First-principles data

ZnWO4 (P2/c) by r2SCAN+rVV10 => mass per unit volume 8.00 g/cm3, energy relative to the most stable decomposition products -74 meV per atom, energy of cohesion 5.76 eV atom⁻¹ [expt.: density 7.872 g/cm³ (wolframite, 298 K, X-ray diffraction)]
triclinic tin(II) sulfide (P1), spin-restricted by r2SCAN+rVV10 => mass per unit volume 5.02 g/cm3, energy of cohesion 3.78 eV atom⁻¹ [expt.: SnS (Pnma): cohesive energy 682 kJ/mol (heats of formation); SnS (orthorhombic, Pnma): density 5.2 g/cm³]
hexagonal Pd6TaTi (P63/mmc) by DFT (r2SCAN) => mass per unit volume 11.99 g/cm3, energy of cohesion 5.18 eV atom⁻¹, N(EF) 0.343 per eV per atom
hexagonal Nb4In2N3 (P-6m2) by DFT (r2SCAN) => mass per unit volume 8.37 g/cm3, energy of cohesion 5.81 eV atom⁻¹, N(EF) 0.369 per eV per atom
TlZnScSe3 (R3m) by DFT (r2SCAN) => mass per unit volume 6.06 g/cm3, energy relative to the most stable decomposition products 23 meV per atom, energy of cohesion 3.76 eV atom⁻¹
orthorhombic KIn(CO3)(OH)2 (Cmcm) by r2SCAN+rVV10 => mass per unit volume 3.36 g/cm3, energy of cohesion 4.65 eV atom⁻¹
triclinic Mo3K7O13 (P-1) by r2SCAN+U => mass per unit volume 2.94 g/cm3, energy relative to the most stable decomposition products 45 meV per atom
trigonal Bi6Ti2Hf7 (P-3c1) by DFT (r2SCAN) => mass per unit volume 11.00 g/cm3, energy relative to the most stable decomposition products 220 meV per atom, energy of cohesion 4.52 eV atom⁻¹, N(EF) 0.49 per eV per atom
orthorhombic AuNa2As (Cmcm) by r2SCAN+rVV10 => mass per unit volume 6.01 g/cm3, energy relative to the most stable decomposition products -76 meV per atom, energy of cohesion 2.84 eV atom⁻¹
orthorhombic Pt2RhNi3 (Cmmm) by DFT (r2SCAN) => mass per unit volume 14.37 g/cm3, energy relative to the most stable decomposition products 13 meV per atom, energy of cohesion 5.21 eV atom⁻¹, N(EF) 1.09 per eV per atom
tetragonal yttrium oxyfluoride (P4/nmm) by DFT (r2SCAN) => mass per unit volume 5.14 g/cm3, energy relative to the most stable decomposition products 17 meV per atom, energy of cohesion 6.81 eV atom⁻¹ [expt.: YOF (phase not stated): density 5.18 g/cm³]
K2Au3Te3 (Fdd2) by DFT (r2SCAN) => mass per unit volume 6.60 g/cm3, energy relative to the most stable decomposition products 119 meV per atom, energy of cohesion 2.83 eV atom⁻¹, N(EF) 0.42 per eV per atom
Ba2Ta2O7 (Cmcm) by DFT (r2SCAN) => mass per unit volume 7.64 g/cm3, energy relative to the most stable decomposition products 14 meV per atom, energy of cohesion 6.92 eV atom⁻¹
rhombohedral Al3GaTe5 (R32) by r2SCAN+rVV10 => mass per unit volume 4.72 g/cm3, energy relative to the most stable decomposition products 33 meV per atom, energy of cohesion 3.42 eV atom⁻¹
triclinic Cu3Gd11CeSrO24 (P-1) by hybrid DFT (HSE06) => mass per unit volume 7.53 g/cm3, energy relative to the most stable decomposition products 80 meV per atom
tetragonal UNa4O5 (I4/m) by DFT (r2SCAN) => mass per unit volume 5.24 g/cm3, energy relative to the most stable decomposition products -64 meV per atom, energy of cohesion 4.93 eV atom⁻¹
orthorhombic GaCo4Y (Cccm) by DFT (r2SCAN) => mass per unit volume 7.52 g/cm3, energy of cohesion 4.52 eV atom⁻¹, N(EF) 0.797 per eV per atom
MgSc6Hf(AsO4)8 (I-42m) by DFT (r2SCAN) => mass per unit volume 4.76 g/cm3, energy relative to the most stable decomposition products 5 meV per atom, energy of cohesion 5.46 eV atom⁻¹
rhombohedral Zr2MgCaN4 (R3m) by DFT (r2SCAN) => mass per unit volume 4.81 g/cm3, energy relative to the most stable decomposition products 78 meV per atom, energy of cohesion 5.90 eV atom⁻¹
monoclinic TaSc3LaCN4 (C2/m) by DFT (r2SCAN) => mass per unit volume 6.72 g/cm3, energy relative to the most stable decomposition products 131 meV per atom, energy of cohesion 6.70 eV atom⁻¹, N(EF) 0.15 per eV per atom
rhombohedral Na8Si7O18 (R-3m) by DFT (r2SCAN) => mass per unit volume 3.02 g/cm3, energy relative to the most stable decomposition products 30 meV per atom, energy of cohesion 5.47 eV atom⁻¹
trigonal Hg23Se3 (P3m1) by r2SCAN+rVV10 => mass per unit volume 11.80 g/cm3, energy of cohesion 0.97 eV atom⁻¹, N(EF) 0.29 per eV per atom
orthorhombic HfCu2CaO4 (Pnnm) by DFT (r2SCAN) => mass per unit volume 6.01 g/cm3, energy relative to the most stable decomposition products 70 meV per atom, energy of cohesion 5.86 eV atom⁻¹
monoclinic Hf7CaS12 (C2/m) by DFT (r2SCAN) => mass per unit volume 6.56 g/cm3, energy relative to the most stable decomposition products 5 meV per atom, energy of cohesion 5.95 eV atom⁻¹, N(EF) 0.45 per eV per atom